Simulation summary

compound & space group & case & functional & remark & total magnetic moment per atom [Bohr magnetons per atom] & expt. \\
\hline
Co5 Ge3 & Cmmm & (010) plane strained biaxially by +2.4% & r²SCAN & - & 0.3 & - \\
Fe1 Ni1 & R-3m & - & HISS & - & 2.0 & Fe0.5Ni0.5 (alloy, Fm-3m): saturation moment per atom = 1.56 μB (single crystal, 300 K, disordered, volume magnetization) \\
LaMn2SiN & Cmcm & +0.75% uniaxial strain along [100] & HSE06 & - & 0.0 & - \\
ZrRhPdCo & Pmmm & - & r2SCAN+SOC & - & 0.4 & - \\
Fe5 Ti1 & F-43m & - & HSEsol & doubtful & 2.0 & - \\
Ba2 Bi1 Dy1 O6 & Fm-3m & - & r²SCAN & - & 0.5 & - \\
Mn1 Rb1 Sb1 & P4/nmm & - & rev-vdW-DF2 & - & 0.0 & - \\
Co2 Pt2 Rh1 & C2/m & - & SCAN+rVV10 & - & 1.0 & - \\
Ni1 O1 & R-3m & - & PBEsol+SOC & - & 0.0 & - \\
Mn2AlB2 MAB phase & - & (001) plane strained biaxially by -1.2% & PBEsol & - & 0.1 & - \\
RuCoPtPd & Pmmm & on the lattice of FeCoPtPd & PBEsol & - & 0.5 & - \\
Y2CoPt & P4/mmm & on the lattice of Y2CoNi & LDA (VWN) & - & 0.1 & - \\